{"compound": "Au4Cu3In", "space_group": "C2/m", "system": "neutral Cu(Au), 32-atom host supercell", "method": "BEEF-vdW", "N(E) within ~0.4 eV of EF [states/eV per atom]": 0.301}